Calculated properties

Within RPBE//rev-vdW-DF2, the reaction HfCp2(NH)Cl2* → HfCp2(NH)Cl* + Cl* on Hf/N-terminated HfN(100) (remark: the saddle has no imaginary mode on a rigid slab) is found to have an E_TS − E_IS, with the adsorbed reactant as initial state of 0.34 eV. Within r²SCAN+rVV10//rev-vdW-DF2, the reaction Ni(iPr-amd)2* → Ni(iPr-amd)* + iPr-amd* on Al/Ni-terminated NiAl(110) (iPr-amd: N,N'-diisopropylacetamidinate) (remark: the same calculation in rev-vdW-DF2 missed its lab check) is found to have an E_TS − E_IS, with the adsorbed reactant as initial state of 0.03 eV and a transition-state level on the energy profile, with the gas-phase reactant as zero of -2.19 eV.